Computed values

crystal; symmetry; functional; net magnetization [μ_B/atom]
Rb2CuAuBr6; P21/c; HSEsol; 0.0
PbSb2O6-type CaSb2O6; P-31m; DFT-PBE; 0.0
Li2RhGa; F-43m; DFT-PBE; 0.0
LaEuAl2O6; R32; DFT-PBE; 0.6
Rb2WAs2; Ibam; DFT-r2SCAN; 0.0
RuBeSi; I4mm; DFT-PBE; 0.0
Nb3Mo4N5; P-6m2; DFT-r2SCAN; 0.0
KRhO2; R-3m; r2SCAN+rVV10; 0.0
NiZn2; Pnma; DFT-r2SCAN; 0.0
KLaTi2O6; P4/mmm; DFT-r2SCAN; 0.0
ThCo3Zn2; P6/mmm; DFT-r2SCAN; 0.0
ordered MgTe0.5Se0.5; I-42d; DFT-PBE; 0.0
CuAuI4; P2/c; DFT-PBE; 0.0
AgPdF6; P-1; DFT-PBE; 0.0
alpha-UO3; P-3m1; DFT-HSE06; 0.0
TlYS2; R-3m; HSEsol; 0.0
La2Mn2SiO7; P-421m; DFT-r2SCAN; 0.0
Rb2AgAuCl6; I4/mmm; HSEsol; 0.0
Hf2WO7; P-3; DFT-PBE; 0.0
PbAuO2; P-1; DFT-r2SCAN; 0.0
MgClF; Pmmn; DFT-r2SCAN; 0.0
LiSc4Mg5; P4/mmm; DFT-PBE; 0.0
orthorhombic MnGeN2; -; r2SCAN+rVV10; 0.0
CuNb3S6; P3m1; DFT-r2SCAN; 0.1